Computed values

When defect chalcopyrite ZnAl2Se4 is calculated with DD-r²SCANH with spin-orbit coupling, the smallest vertical gap relative to the band gap Eg, both from DD-r2SCANH is 0.00 eV.
We ran DD-r²SCANH on vanadium oxide (V2O5) (C2/m, #12) and found that its smallest vertical gap relative to the band gap Eg, both from DD-r2SCANH is 0.18 eV.
When KAsO3 (Pbcn, #60) is calculated with DD-r²SCANH with spin-orbit coupling, the smallest vertical gap relative to the band gap Eg, both from DD-r2SCANH is 0.00 eV.
We ran DD-r²SCANH on NaNO3 (Ccc2, #37) and found that its smallest vertical gap relative to the band gap Eg, both from DD-r2SCANH is 0.00 eV.